fluorine-passivated Si(100)-2×1 surface with a single F on every dimer atom, surface Si atom (bonded to F and 2 Si, and to C of the adsorbate; 1.4 Å below the adsorbate-free surface's top heavy atom) beside reacted hexafluorobutadiene (split into C4F5 (on Si) and F (on Si)), coverage = 0.85/nm2; HSE06 ΔSCF on r2SCAN+rVV10 geometries (remark: its lab check passed, but had no case like this; other products may be lower); BE(Si 2p3/2) relative to E<sub>vac</sub> of the surface prior to adsorption (single-line experimental calibration): 107.27 eV; E<sub>B</sub>(Si 2p3/2) − E<sub>B</sub>(substrate Si 2p3/2): 1.55 eV